Task: estimate the HISS result for ordered TiTa₀.₅Nb₀.₅ (P2₁/m, No. 11) (superlattice with a 2 + 2 repeat).
Answer: computed band gap 0.00 eV

Task: estimate the hybrid DFT (HSE06) result for scheelite ZrGeO₄.
Answer: strong optical absorption onset E_onset at 10 μm⁻¹ 6.124 eV, reflectance at 589 nm 11.67 %, 589 nm refractive index 2.038, optical extinction coefficient at a wavelength of 589 nm 0.000, 193 nm refractive index 2.561 and optical extinction coefficient at a wavelength of 193 nm 0.366

Q: What does PET-OMat-S (machine-learned potential) give for FeCoNiPt (Pmm2, No. 25) (superlattice with a 1 + 1 repeat)?
A: The ΔEf is -0.15 eV per atom.

Task: estimate the DFT (r2SCAN) result for ordered Hf₂CTe₀.₅Se₀.₅ (R3m, No. 160) (superlattice with a 2 + 2 repeat).
Answer: volume per atom 16.7 Å³/atom